Simulation summary

[r²SCAN+rVV10] CsCu2Sc3Te6 in C2/m, (20-1) surface, ending in half a plane of Cs over Te, from the bulk band edges: E_vac − E_VBM = 3.36 eV
[DFT-r2SCAN] BaSr3Ti4O12 in I4mm, (110) surface, ending in half a plane of O over Sr2Ti2O2, from the bulk band edges: E_vac − E_VBM = 6.39 eV
[DFT-r2SCAN] chalcopyrite ZnSiP2 in I-42d, (001) surface, ending in half a plane of P over ZnSi, from the bulk band edges: E_vac − E_VBM = 5.92 eV
[r²SCAN+U+rVV10] C₄H₆Mn₂O₆(102̄) surface in P2₁/c, terminated by H over O, from the bulk band edges: E_vac − E_VBM = 5.16 eV
[DFT-r2SCAN] ZrBiAgS₄(110) surface in Imma, terminated by a half-occupied layer of Ag over S, from the bulk band edges: E_vac − E_VBM = 5.43 eV
[DFT-HSE06] borcarite (Ca₄Mg[B₄O₆(OH)₆](CO₃)₂), (100)-oriented surface, terminated by H over 2 O, from the bulk band edges: E_vac − E_VBM = 6.96 eV
[DFT-HSE06] Na₂TmWO₈P(001) surface in Ibca, terminated by 2 O over W, from the bulk band edges (remark: 4f levels left out): E_vac − E_VBM = 8.76 eV
[DFT-HSE06] PtLi₈O₆(0001) surface in R3̄, terminated by 3 Li over 3 O, from the bulk band edges: E_vac − E_VBM = 4.04 eV